Simulation summary

Formula	Symmetry	Theory	D_calc [g/cm3]	Average nearest-neighbor distance ⟨dNN⟩ [Å]	a-axis lattice constant [Å]	Lattice parameter c [Å]	Mean bond length at the Si site for 5-fold coordination [Å]
gadolinium zinc silicide GdZn2Si2	I4/mmm	GGA-PBEsol	6.706	2.552	3.988	10.72	2.468